Task: estimate the r2SCAN+rVV10 result for AuCuSeS$_3$ (001) in P2$_1$/m (7.6 Å thin film).
Answer: ionization potential 5.16 eV

Task: estimate the r²SCAN result for ZnMoN$_2$ (11-20) in P6$_3$mc (5.8 Å thin film).
Answer: ionization potential 3.80 eV

Task: estimate the MGGAC result for CdZn$_3$S$_2$Te$_2$ (11-20) in P3m1 (4.1 Å thin film).
Answer: calculated band gap 3.40 eV

Q: What does GGA-PBEsol give for Y$_5$Ru$_4$Ga (110) in P4/mmm (9.6 Å thin film)?
A: The surface energy γ is 1.58 J m⁻².